DFT results

## Nb6VRu (space group I4/mmm)
DFT (r2SCAN) results
shear modulus G: 60.7 GPa
elastic modulus (E): 164 GPa
Poisson's ratio: 0.35
theoretical density: 8.75 g/cm3
bulk modulus (K): 186 GPa
Ranganathan–Ostoja-Starzewski anisotropy index: 0.39

## Ba2RhBi6 (space group P-3m1)
r2SCAN+rVV10 results
shear modulus G: 11.8 GPa
elastic modulus (E): 32.7 GPa
Poisson's ratio: 0.38
theoretical density: 9.58 g/cm3
bulk modulus (K): 45.7 GPa
Ranganathan–Ostoja-Starzewski anisotropy index: 0.41

## Mg3In13 (space group P4/mmm)
DFT (r2SCAN) results
shear modulus G: 8.1 GPa
elastic modulus (E): 23.0 GPa
Poisson's ratio: 0.41
theoretical density: 6.55 g/cm3
bulk modulus (K): 44.2 GPa
Ranganathan–Ostoja-Starzewski anisotropy index: 0.32

## Mg5Au4Zn4 (space group I4/m)
DFT (r2SCAN) results
shear modulus G: 22.4 GPa
elastic modulus (E): 61.7 GPa
Poisson's ratio: 0.37
theoretical density: 8.38 g/cm3
bulk modulus (K): 82.2 GPa
Ranganathan–Ostoja-Starzewski anisotropy index: 1.6

## Sr3Mg6In5 (space group Immm)
DFT (r2SCAN) results
shear modulus G: 22.7 GPa
elastic modulus (E): 56.5 GPa
Poisson's ratio: 0.25
theoretical density: 4.26 g/cm3
bulk modulus (K): 36.5 GPa
Ranganathan–Ostoja-Starzewski anisotropy index: 1.7

## ZrCoNiSi2 (space group I-4m2)
DFT (r2SCAN) results
shear modulus G: 104 GPa
elastic modulus (E): 263 GPa
Poisson's ratio: 0.26
theoretical density: 6.49 g/cm3
bulk modulus (K): 180 GPa
Ranganathan–Ostoja-Starzewski anisotropy index: 0.11

## Ba4LaRu3O12 (space group C2/m)
DFT (r2SCAN) results
shear modulus G: 35.7 GPa
elastic modulus (E): 96.5 GPa
Poisson's ratio: 0.35
theoretical density: 6.45 g/cm3
bulk modulus (K): 108 GPa
Ranganathan–Ostoja-Starzewski anisotropy index: 0.50

## Sr2GaIrO6 (space group P21/c)
DFT (r2SCAN) results
shear modulus G: 54.0 GPa
elastic modulus (E): 147 GPa
Poisson's ratio: 0.36
theoretical density: 7.41 g/cm3
bulk modulus (K): 177 GPa
Ranganathan–Ostoja-Starzewski anisotropy index: 1.7